[LDA] TiCo3Al2 (space group P4/mmm), (110) surface, 8.2 Å film (remark: doubtful: it includes the strain energy of another functional's geometry): surface energy = 2.40 J/m2
[optPBE-vdW] PuOBr (space group P4/nmm), (100) surface, t_film = 10.1 Å: net moment = 1.67 μB/atom
[evGW@r2SCAN] InGa7AsP7 (space group Pm), far pair: calculated widest gap near the Fermi level = 1.981 eV, calculated gap between filled and empty levels = 1.981 eV
[SevenNet-0 (machine-learned potential)] Fe6AlIn3Si6 (space group P1): volume = 13.6 Å³/atom
[r2SCAN] La6RhZn2 (space group P-62m), neutral point defect V_{Zn}, 27 atoms/cell: mean outward shift of the defect site's first shell of neighbours = 0.040 Å, largest shift of a host atom = 0.327 Å
[AM05] YInSe3 (space group R3c), neutral point defect V_{Y}, 30 atoms/cell: net spin moment of the cell = 1 μB, largest spin moment on one atom = 0.415 μB
[r2SCAN] MgHf3N (space group Cmcm), As substituting for N, 25% As: lattice constant a = 3.404 Å, lattice constant b = 11.75 Å, lattice constant c = 9.410 Å, mean distance from the doped site to its 6 nearest neighbours = 2.542 Å, change in volume per atom = 6.042 %
[PET-OMat-S (machine-learned potential)] Hf3Zr2Ge3 (space group P63/mcm), In substituting for Ge, 1 in 12: substitution energy = 1.72 eV
[PBEsol] WAl12 (space group Im-3), Pb substituting for W, 1 in 4 (remark: doubtful): substitution energy = 3.36 eV
[PBEsol] ordered Sc0.4Ga0.2Al0.4N (space group R3m), neutral point defect V_{Al} (site 1 of 2), 40-atom cell, μi = μi(pure element) (remark: doubtful): defect formation energy = 7.86 eV
[HSE06] CaHf4Zn5 (space group P4/mmm), (110) surface, 9.4 Å film (remark: doubtful: it includes the strain energy of another functional's geometry): surface energy = 1.49 J/m2
[r2SCAN] ZrNi4In (space group F-43m), point defect Sn_{In}, 12.5% Sn-doped: lattice constant a = 6.862 Å, mean distance from the doped site to its 16 nearest neighbours = 2.881 Å, change in volume per atom = 0.032 %
[PBEsol] MgPtPdAg (space group Pmmm), neutral point defect Pt_{Ag}, 32 atoms/cell: density of states within about 0.4 eV of the Fermi level = 0.540 states/eV per atom
[PBEsol+D3] ordered Mg0.5Cd0.25Zn0.25O (space group P4/mmm), neutral point defect V_{Cd}, 32 atoms/cell (remark: doubtful: the moment doesn't fit the electron count, so bands are partly filled on this k-mesh): calculated widest gap near the Fermi level = 1.163 eV, calculated gap between filled and empty levels = 0.000 eV
[TM] Ta4W3 (space group R-3m), point defect Hf_{Ta} (next to 4 Ta and 4 W), 1/16 substitution (remark: doubtful: it includes the strain energy of another functional's geometry): substitution energy = 0.55 eV
[PBEsol] Ba4CaZn, (101) surface slab, ~8 Å thick, indexed on the ordered crystal's axes: work function = 2.40 eV
[HSE06] LaAg4Zn (space group F-43m): density of states within about 0.4 eV of the Fermi level = 0.394 states/eV per atom
[HSE06] YTaIr2Sb2 (space group Pmn21), (010) surface, 9.0 Å film (remark: doubtful: it includes the strain energy of another functional's geometry): surface energy = 1.41 J/m2
[HSE06] Nb8Pd (space group I4/mmm), neutral point defect Pd_{Nb} (8-fold site), 27 atoms/cell: density of states within about 0.4 eV of the Fermi level = 0.774 states/eV per atom
[PET-OMat-S (machine-learned potential)] ordered Hf1.5Ti0.5N2Se (space group Cm): volume = 14.7 Å³/atom
[HSE06] Cu2HgSnTe4 (space group I-42m): calculated widest gap near the Fermi level = 0.349 eV, calculated gap between filled and empty levels = 0.349 eV
[v2-sregTM] VCrIrSi (space group F-43m), (110) surface, t_film = 4.1 Å (remark: doubtful): work function = 4.73 eV
[PBEsol] Ba2MgAu (space group R3m), (11-20) surface, t_film = 4.7 Å (remark: doubtful): density of states within about 0.2 eV of the Fermi level = 0.947 states/eV per atom
[WC] ordered AgAlSe1.5S0.5 (space group C2): calculated band gap = 1.45 eV
[PBEsol] HfCo4Zn8 (space group C2/m), neutral point defect Co_{Zn} (12-fold site), 26-atom cell, μi = μi(pure element): defect formation energy = 0.00 eV
[HSE12s] Ba3PdPt2Mn3Ga3 (space group Cm): density of states within about 0.4 eV of the Fermi level = 0.422 states/eV per atom, spin polarisation near the Fermi level = 6.37 %, largest spin moment on one atom = 4.479 μB
[N12] Sr4IrO6 (space group R-3c), Ag substituting for Ir, 1 in 4: calculated widest gap near the Fermi level = 2.334 eV, calculated gap between filled and empty levels = 0.000 eV
[rVV10] ordered Hf0.5Ti0.5VSe4 (space group C2/m): energy of formation = -0.88 eV/atom
[r2SCAN] Cs3ReO4 (space group Imm2) (remark: doubtful: it includes the strain energy of another functional's geometry): energy of formation = -1.77 eV/atom
[rVV10] ordered Hf0.8Zr0.2S1.8Te0.2 (space group P3m1), neutral point defect V_{S} (site 5 of 9), 45-atom cell, μi = μi(pure element): defect formation energy = 4.15 eV
[r2SCAN+D3(BJ)-ATM] CsAu2F7 (space group C2/c): volume = 18.5 Å³/atom
[MS-B86bl] VNi2Ga (space group I4/mmm): density of states within about 0.4 eV of the Fermi level = 0.853 states/eV per atom